Computed values

We ran r2SCAN shifted to the HSE06 gap on CaLaGaO4 (Pnma) and found that its direct-transition absorption onset at α = 1 × 10⁴ cm⁻¹ is 5.33 eV, its calculated absorption onset energy minus bandgap is 0.18 eV, its direct-transition absorption onset at α = 10 × 10⁴ cm⁻¹ is 6.20 eV, its coefficient of direct absorption for 589 nm light is 0.00 per μm and its ideal PCE at 0.5 μm absorber thickness (direct transitions only) is 0.0 %. When C12H18N2Zn (P-1) is calculated with r2SCAN+rVV10 shifted to the HSE06 gap, the direct-transition absorption onset at α = 1 × 10⁴ cm⁻¹ is 3.41 eV, the calculated absorption onset energy minus bandgap is 0.02 eV, the direct-transition absorption onset at α = 10 × 10⁴ cm⁻¹ is 3.64 eV, the coefficient of direct absorption for 589 nm light is 0.00 per μm and the ideal PCE at 0.5 μm absorber thickness (direct transitions only) is 1.6 %.